Calculated properties

| formula | space group | case | functional | lowest zone-centre optic mode frequency (negative when imaginary) [cm^-1] |
|---|---|---|---|---|
| CuAgZnGeS4 | I-4 | +1.12% shear strain between [110] and [001] | DFT-PBEsol | 57.67 |